At the hybrid DFT (HSE06) level, a pair made of substitutional Zn and substitutional Al in Si (charge 0, spin 1/2, about Cs symmetry, nucleus: Si with 1 Zn at 2.32 Å and 3 Si at 2.33 to 2.36 Å, 4.06 Å from the atom with the most spin) (remark: the cell is far too small for this state; rough, as it's sensitive to the k-mesh; the isotropic part lacks core polarization) shows a ²⁹Si isotropic hyperfine coupling constant of 13.6 MHz and a b(²⁹Si) (A∥ = a + 2b) of -1.52 MHz.